Calculations on an O atom (bonded to 2 In and 1 Zn; 3.89 Å from the defect) at an O vacancy (charge +2; the missing O was bonded to 2 In and 1 Ga; nearest metals In at 2.2 Å, Ga at 2.3 Å, In at 2.4 Å, In at 3.3 Å and Ga at 3.6 Å) in amorphous InGaZnO4 of low density (5.53 g/cm³) with r2SCAN (remark: such values missed their lab check; a learned potential made the glass; the sign means little, as η is near 1) yield a ¹⁷O C_Q of 2.95 MHz and an electric field gradient asymmetry parameter of 0.99.